When Zn4CoZr in #51 is calculated with r2SCAN, the average volume per atom is 14.9 A^3/atom.